PET-MAD-S 1.6 (machine-learned potential) gives Cd3HgSTe3 (P3m1) (-1.5% uniaxial strain along [11-20]) a lowest optical phonon at the zone centre (negative if imaginary) of 20.97 cm⁻¹.